- BaCu2FeS4 (I-42m): PBEsol mean atomic volume 20.3 Å3/atom
- KVCl6 (F-43m): HSE06 lattice constant a 9.881 Å, ρ_calc 2.084 g/cm3, average nearest-neighbour interatomic distance 2.403 Å, shortest bond length from K to its first coordination sphere 3.501 Å, longest K–X distance (X = first-shell neighbor) 3.501 Å
- LuWF6 (Fm-3m): optB88-vdW DOS near E_F (about ±0.2 eV) 1.690 states/eV per atom, arithmetic mean of the Voigt and Reuss shear moduli 25.52 GPa, aggregate Young's modulus Y (VRH) 70.18 GPa, elastic stiffness constant C11 252.9 GPa, elastic stiffness constant C12 14.23 GPa, elastic stiffness constant C44 1.46 GPa
- TiNb3O8 (P-3m1): r2SCAN+D3(BJ) reflectivity at 589 nm 4.753 %, refractive index at 589 nm 1.557, Im(ñ) at 589 nm 0.014, refractive index at 193 nm 2.072, Im(ñ) at 193 nm 1.068
- Ga2SbNAs2 (P3m1), on the lattice of Ga2AlNAs2: r2SCAN (remark: doubtful: the result may have an error that comes from the set-up or the analysis) average distance from the Sb site to its first coordination shell 2.532 Å
- V2MoO6 (P-31m), +3.6% biaxial strain in the (0001) plane, other dimensions held: HSE06 calculated band gap E_g 0.00 eV
- Mg2Ru2Ga3 (C2/m): r2SCAN ρ_calc 6.711 g/cm3, average nearest-neighbour interatomic distance 2.576 Å, lattice constant a 9.447 Å, lattice parameter b 3.808 Å, lattice parameter c 6.664 Å, angle β between the conventional lattice vectors a and c 108.3 deg
- Cr4AuGeC2 (P-6m2): PBEsol (remark: without LO-TO splitting) top zone-centre optical mode 707 1/cm
- VCrFe4Pt18 (I4/mmm), -0.8% biaxial strain in the (001) plane: r2SCAN (remark: not the ground state) DOS near E_F (about ±0.4 eV) 0.798 states/eV per atom, DOS spin polarization near E_F -1.88 %, maximum atom-resolved spin moment 3.608 μB, E_strain 1.873 meV/atom, half-trace of the in-plane stress tensor (compression negative) -2.664 GPa
- Pb2ScNbO6 (C2/m): MACE-MPA-0 (machine-learned potential) mean atomic volume 13.8 Å3/atom
- MnBiO4 (I41/amd), spins 90° spiral: LDA net magnetization 0.00 μB per atom
- ordered RbCuS0.5Te0.5 (Amm2), -1.5% uniaxial strain along [010]: HSE06 calculated E_g^dir 2.589 eV
- OF2 (Pnma), at 2 GPa: HSEsol calculated E_g^dir 5.152 eV
- CuSbF6 (P3m1): rev-vdW-DF2 net magnetization 0.08 μB per atom
- MnCo2PtNi4 (P4/mmm): PBEsol E_form -0.02 eV per atom
- Mg2CoPN4 (I-42m): HSE06 net magnetization 0.00 μB per atom
- ReOF4 (C2/c): r2SCAN+rVV10 net magnetization 0.17 μB per atom
- Fe3Pd4Si (I4/mmm): HSE06 (remark: not the ground state; doubtful) DOS near E_F (about ±0.4 eV) 0.256 states/eV per atom
- MgZrIn (P4/nmm): rSCAN E_form -0.17 eV per atom
- La2Co2NiPt (Imm2): PBEsol net magnetization 0.10 μB per atom
- Si4CSn3 (R3m), at 2 GPa: MS1 DOS near E_F (about ±0.2 eV) 0.106 states/eV per atom
- C10H4P2S2 (P21/c): HSE06+D3(BJ) (remark: doubtful: it includes the strain energy of another functional's geometry) E_form 0.35 eV per atom
- CuAu5In2 (Pmm2), -1% biaxial strain in the (010) plane: MACE-MPA-0 (machine-learned potential) mean atomic volume 18.3 Å3/atom
- Sc2Ni3Cu3 (R32): TPSS calculated band gap E_g 0.00 eV
- W2Se (C2/m), on the lattice of Nb2Se: PBEsol DOS near E_F (about ±0.4 eV) 0.588 states/eV per atom
- Rb2NaNF6 (Fm-3m): DD-r2SCANH calculated band gap E_g 6.34 eV
- Sc2Cu2Sn (P4/mbm): TM (remark: doubtful: the cell isn't fully relaxed) calculated band gap E_g 0.00 eV
- ordered CuGa0.5Al0.5S2 (I-4), +3% uniaxial strain along [110]: HSE06 CBM effective mass 0.23 m₀
- LaSc3As4Se4 (Pm): r2SCAN E_form -1.44 eV per atom
- BaAl2TiO6 (R-3), on the lattice of BaAl2HfO6: LDA+U calculated band gap E_g 3.36 eV
- Co4IrPtNi2Al8 (Fmm2): MACE-MPA-0 (machine-learned potential) softest optical mode frequency at q = 0 (negative if unstable) 73.55 1/cm
- CuYS2 (P-4m2): WC median optical transition energy 4.249 eV